Simulation summary

## Ga5Al2N7 in Imm2, Imm2 order with 48% unlike pairs
SOGGA results
remark: doubtful: it includes the strain energy of another functional's geometry
total energy minus that of the Imm2 configuration in which 29% of pairs are unlike: -0.868 meV/atom